Simulation summary

compound  system  theory  remark  ¹³⁹La A-tensor principal component (smallest in magnitude) [MHz]  intermediate-magnitude principal value of the ¹³⁹La hyperfine tensor [MHz]  ¹³⁹La A-tensor principal component (largest in magnitude) [MHz]
hexagonal lanthana  Ni on the La site, charge 0, spin 3/2, about C3v symmetry, nucleus: La with 7 O at 2.34 to 2.74 Å, 3.34 Å from the atom with the most spin, mean of 3 alike  HSE06  hardly checked against measurements for such a metal; the isotropic part lacks core polarization  -0.99  -1.90  -2.00